First-principles data

r2SCAN gives glassy Si40B8C52 (2.400 g/cm3) (remark: a learned potential made the glass) a DC dielectric constant of 10.6. r2SCAN predicts that amorphous Hf71Si16Zr13 oxide (remark: a learned potential made the glass) has a DC dielectric constant of 15.0.